With r²SCAN+rVV10, we obtain for the chalcopyrite MgGeP₂(001)/cubic AlAs(100) interface, lattice match 2 a W_sep of 2.42 J/m^2.

Calculations on Cu1 Ir1 Ru1 (space group P4/nmm) with r2SCAN meta-GGA yield a principal component of the electric field gradient at the iridium site of 7.05 ×10²¹ V/m² and a η of the EFG at Ir of 0.00.

Calculations on Cr1 Np1 Se4 (space group P2/m) with HSE06 hybrid DFT yield a computed band gap energy Eg of the free-standing monolayer of 1.24 eV.

Calculations on Nb1 Ni1 Rh1 Ru1 (space group Pmmm) with r2SCAN meta-GGA yield an elastic modulus c11 of 364 GPa, an elastic modulus c12 of 214 GPa, an elastic modulus c13 of 210 GPa, an elastic modulus c22 of 376 GPa, an elastic modulus c23 of 177 GPa and an elastic modulus c33 of 396 GPa.

Calculations on Au6 Mg5 Pt1 (space group Immm) with r2SCAN meta-GGA yield a principal component of the electric field gradient at the platinum site of 5.31 ×10²¹ V/m² and a η of the EFG at Pt of 0.22.

Calculations on Mg4RhAu (space group C2/m) with r2SCAN meta-GGA yield a η of the EFG at Rh of 0.08, a principal component of the electric field gradient at the gold site of 8.68 ×10²¹ V/m², a η of the EFG at Au of 0.63, a modulus of the gold nuclear quadrupole coupling e²Qq/h of 115 MHz and a highest Au NQR frequency of 61.1 MHz.

With r2SCAN meta-GGA, we obtain for a neutral vacancy on the Al sublattice (V_Al) in chalcopyrite AgAlS₂ (space group I4̄2d) (at the Al-rich extreme) a defect formation energy without geometry optimisation of 6.70 eV.

With r²SCAN+rVV10 with HSE06 band edges, we obtain for tetragonal Bi₂O₂Te(112) on top of rhombohedral RbNdS₂(0001) (remark: 4f levels left out) a barrier height for electrons going from RbNdS₂ to Bi₂O₂Te of -2.49 eV.